Calculated properties

Sc2Cu3Al (space group P63/mmc); DFT-r2SCAN; density of states within about 0.4 eV of the Fermi level: 0.647 states/eV per atom